Calculated properties

Ba3N6U2 (No. 139); r2SCAN; net magnetic moment: 0.00 μB/atom
Cr8O48Sc7Te8Y (No. 2); r²SCAN+U; net magnetic moment: 0.00 μB/atom
CYZn (No. 63); rev-vdW-DF2; net magnetic moment: 0.00 μB/atom
digallium pentatelluride (No. 87); r2SCAN; net magnetic moment: 0.00 μB/atom